Calculated properties

HSE06-D3//r2SCAN+rVV10 run on BCl3 adsorbed on silicon (100)-(2×1) terminated with one F per dimer atom, coverage 0.85 per nm², reacted: split into BFCl2 (with F from the surface, unbound) and Cl (on Si), 1 B-Cl bond opened (remark: not checked against measurements; other products may be lower) finished: reactive chemisorption energy, gas-phase reference (negative = exothermic) = -0.79 eV
RPBE-D3//r2SCAN+rVV10 run on NF3 on α-cristobalite SiO2(101) with 2.4 trimethylsiloxy and 2.4 OH groups per nm², coverage 0.61 per nm², reacted: split into CH3NF2 (with CH3 from the surface, unbound) and F (on Si), 1 F-N bond opened (remark: not checked against measurements; one of several forms of this termination; other products may be lower) finished: reactive chemisorption energy, gas-phase reference (negative = exothermic) = -3.36 eV